Simulation summary

| Compound | System | Functional | Remark | Result |
|---|---|---|---|---|
| amorphous In-Ga-Zn oxide (In:Ga:Zn = 3:1:1) | O atom (bonded to 3 In and 1 Zn; 3.11 Å from the defect) at interstitial H (charge +1; as a hydroxyl; nearest metals In at 2.6 Å, Ga at 2.7 Å, In at 2.7 Å, In at 2.9 Å and In at 3.0 Å) | r²SCAN | such values missed their lab check; a learned potential made the glass | quadrupole coupling C_Q of ¹⁷O 2.19 MHz; field-gradient asymmetry η 0.15 |
| shorted metal-ferroelectric-metal structure of Pca2_1 ZrO2(111) with Ru(0001) as top and bottom electrodes | 6 cation planes thick, hcp Ru strained to fit the film, abrupt single-domain model, polarization counted from cubic fluorite, with 1/2 H added for each outermost cation at its top interface, polarized away from the top interface, at the interface that the polarization points toward | r2SCAN+rVV10 | not checked against measurements | distance from the film's outermost cations to the electrode's first plane 2.80 Å; buckling of the electrode's first plane 0.15 Å; Bader charge of the nearer half of the electrode -0.72 e/nm²; mean Bader charge of the film's outermost O -1.27 e; greatest height of the film's O beyond its outermost cations 0.80 Å |
| non-crystalline In–Ga–Zn oxide with [In]:[Ga]:[Zn] = 5:1:3 | In atom (bonded to 5 O; 3.89 Å from the defect) at an O vacancy with one H 3.8 Å away (charge -1; as H on metal; the missing O was bonded to 1 Ga and 2 Zn; the metals nearest to the vacant site are In at 1.6 Å, In at 1.8 Å, Zn at 1.9 Å, Zn at 3.5 Å and In at 3.6 Å) | HSE06 on r2SCAN geometries | such values missed their lab check, which had only other elements; a learned potential made the glass; it may ionize in a larger cell; metals trap two of the electrons, and in HSE06 such forms are almost never as stable as charge +1 | quadrupole coupling C_Q of ¹¹⁵In -202 MHz |
| otherwise H-covered Si(110) | reaction SiH3CH3(g) → SiH3* + CH3* (dissociative adsorption) at two top atoms that face each other across a trough (bare Si and bare Si), 1.25 nm² cell | r2SCAN+rVV10 | this method missed its lab check on barriers | activation barrier (from the adsorbed state) 0.63 eV; transition-state energy (relative to the separated reactants) 0.39 eV; reverse barrier 2.60 eV; overall barrier (largest rise from any state to a later one) 0.63 eV |